First-principles data

* freestanding (110)-oriented tetragonal HfO2 (P42/nmc) thin film with a thickness of 6 cation layers, indices based on a 3.6 × 3.6 × 5.2 Å unit cell, 2×1 supercell, no adsorbates, symmetry imposed: HSE06 on r²SCAN+rVV10 geometries (remark: not checked against measurements; keeps its phase only while its symmetry is held; the k-mesh can miss a band edge) ionisation energy (mean of both faces) 8.23 eV, electron affinity (mean of both faces) 3.17 eV, computed band gap (counting any surface states) 5.06 eV
* a free-standing (101) film of 5 cation layers cut from tetragonal (P42/nmc) ZrO2, indexed on a 3.6 × 3.6 × 5.2 Å cell, with 4 × (O replaced by 2 F) on each face per 45 Å² cell: one-shot HSE06 on r²SCAN+rVV10 orbitals and geometries (remark: not checked against measurements; it may have no barrier to the lower form; only metastable; the k-mesh can miss a band edge) ionisation energy (mean of both faces) 8.98 eV, electron affinity (mean of both faces) 3.40 eV, computed band gap (counting any surface states) 5.58 eV
* freestanding Hf0.5Zr0.5O2 membrane with (011) faces and 8 cation layers, derived from the polar oIII polymorph (Pca2_1), polar along c, Hf and Zr ordered in alternate layers, positive face with 4 adsorbed H2O minus 1 H⁺, negative face with 4 adsorbed H2O plus 1 H⁺, all per 37 Å²: r²SCAN+rVV10 (remark: the same calculation in HSE06 missed its lab check; some molecules are loosely bound and turn easily; sensitive to the arrangement of H; the k-mesh can miss a band edge) ionisation energy (from the bulk band edge, polarization's positive face) 7.10 eV, ionisation energy (from the bulk band edge, polarization's negative face) 5.84 eV